Crystal  Symmetry  Theory  Remark  Direct absorption edge (α = 1 μm⁻¹) [eV]  Theoretical absorption edge offset above Eg [eV]  Direct absorption edge (α = 10 μm⁻¹) [eV]  Absorption coefficient at 589 nm from direct transitions [per μm]  Maximum theoretical PV efficiency for a 0.5-micrometer-thick absorber (direct absorption only) [%]
Rb₂YIO₆  R3̄m  r2SCAN shifted to the HSE06 gap  -  4.63  0.68  4.99  0.00  0.0
SrMgF4  I41/a  r2SCAN shifted to the HSE06 gap  -  9.09  0.03  9.65  0.00  0.0
Na₂HgGeBr₆  R3  r2SCAN+rVV10 shifted to the HSE06 gap  -  3.07  0.09  3.22  0.00  2.3
BaPr₂PdO₅  P4/mbm  r2SCAN shifted to the HSE06 gap  4f levels left out  4.21  0.09  4.41  0.00  0.0
NaLi₂Tl₃Br₆  C2/m  r2SCAN+rVV10 shifted to the HSE06 gap  -  4.02  1.01  4.27  0.00  0.2
Mg₃CdO₄  Pmn2₁  r2SCAN shifted to the HSE06 gap  -  3.87  0.15  4.39  0.00  0.1
Pr4O4S3  Amm2  r2SCAN shifted to the HSE06 gap  4f levels left out  3.69  0.41  3.81  0.00  0.6
KAc(SeO₃)₂  R3̄  r2SCAN shifted to the HSE06 gap  -  6.02  0.32  6.04  0.00  0.0